First-principles data

amorphous In2O3, O atom (bonded to 4 In; 3.69 Å from the defect) at an O vacancy (charge 0; the missing O was bonded to 4 In; nearest metals In at 2.0 Å, In at 2.0 Å, In at 2.4 Å, In at 2.7 Å and In at 4.0 Å); r²SCAN (remark: not checked against measurements; a learned potential made the glass; it may ionize in a larger cell; with the core hole its sign may differ); initial-state O 1s binding-energy shift (relative to its element's mean in the defect-free film): -0.17 eV; initial-state O 1s binding-energy shift (relative to the same atom without the defect): 0.04 eV
HCl on Cl-terminated Si<sub>0.5</sub>Ge<sub>0.5</sub>(100)-(2×1), with one Cl per dimer atom, adsorbed as the whole molecule, 0.82 per square nanometre; rev-vdW-DF2//r²SCAN+rVV10 (remark: not checked against measurements; one random arrangement of the alloy); adsorption energy (negative if bound): -0.14 eV